[Boltzmann equation in PET-MAD, on a structure that the potential relaxed and DFT didn't] YCuZnP2 (P3m1, no. 156), temperature: 300: share of the lattice thermal conductivity that is tunnelling between modes at 300 K by the Boltzmann equation in a learned potential = 1.84 %, share of the heat-carrying phonons' scattering that is by four-phonon collisions at 300 K by the Boltzmann equation in a learned potential = 24.5 %, free path beyond which half of the heat is carried at 300 K by the Boltzmann equation in a learned potential = 39.5 nm, lattice thermal conductivity along a at 300 K by the Boltzmann equation in a learned potential = 5.96 W/(m K), lattice thermal conductivity along b at 300 K by the Boltzmann equation in a learned potential = 5.96 W/(m K), lattice thermal conductivity along c at 300 K by the Boltzmann equation in a learned potential = 3.33 W/(m K)
[Boltzmann equation in PET-MAD, on a structure that the potential relaxed and DFT didn't] hafnium oxide (P4_2/mnm, no. 136), temperature: 300, grain: 20: share of the lattice thermal conductivity that is tunnelling between modes at 300 K by the Boltzmann equation in a learned potential = 0.97 %, share of the heat-carrying phonons' scattering that is by four-phonon collisions at 300 K by the Boltzmann equation in a learned potential = 4.4 %, free path beyond which half of the heat is carried at 300 K by the Boltzmann equation in a learned potential = 41.4 nm, lattice thermal conductivity along a at 300 K by the Boltzmann equation in a learned potential = 21.95 W/(m K), lattice thermal conductivity along b at 300 K by the Boltzmann equation in a learned potential = 21.95 W/(m K), lattice thermal conductivity along c at 300 K by the Boltzmann equation in a learned potential = 31.19 W/(m K); vs observed: HfO2 (monoclinic, P21/c): thermal conductivity 1.67 W/(m K) (311 K), thermal conductivity 1.14 W/(m K)
[Boltzmann equation in PET-MAD, on a structure that the potential relaxed and DFT didn't] CaPtIr2O6 (C2/m, no. 12), temperature: 300: share of the lattice thermal conductivity that is tunnelling between modes at 300 K by the Boltzmann equation in a learned potential = 2.00 %, share of the heat-carrying phonons' scattering that is by four-phonon collisions at 300 K by the Boltzmann equation in a learned potential = 8.0 %, free path beyond which half of the heat is carried at 300 K by the Boltzmann equation in a learned potential = 51.4 nm, lattice thermal conductivity along a at 300 K by the Boltzmann equation in a learned potential = 29.90 W/(m K), lattice thermal conductivity along b at 300 K by the Boltzmann equation in a learned potential = 25.43 W/(m K), lattice thermal conductivity along c at 300 K by the Boltzmann equation in a learned potential = 5.91 W/(m K)
[Boltzmann equation in PET-MAD, on a structure that the potential relaxed and DFT didn't] MgPtMo3O8 (P6_3mc, no. 186), temperature: 300: share of the lattice thermal conductivity that is tunnelling between modes at 300 K by the Boltzmann equation in a learned potential = 1.81 %, share of the heat-carrying phonons' scattering that is by four-phonon collisions at 300 K by the Boltzmann equation in a learned potential = 3.0 %, free path beyond which half of the heat is carried at 300 K by the Boltzmann equation in a learned potential = 73.2 nm, lattice thermal conductivity along a at 300 K by the Boltzmann equation in a learned potential = 13.88 W/(m K), lattice thermal conductivity along b at 300 K by the Boltzmann equation in a learned potential = 13.88 W/(m K), lattice thermal conductivity along c at 300 K by the Boltzmann equation in a learned potential = 10.54 W/(m K)